| Formula | Case | Theory | Upward displacement of the Ni atom at 119.49 fs [angstrom] | Upward displacement of the Ni atom at 159.71 fs [angstrom] |
|---|---|---|---|---|
| clean Ni(111) | recoil ejection of Ni from the surface, 0.62 nm² cell at 0 K, one run after an energy transfer of 6.479 eV knocks the outermost Ni outward along the normal, initially 9 Ni–Ni bonds to the surface | r2SCAN molecular dynamics | 3.51 | 4.05 |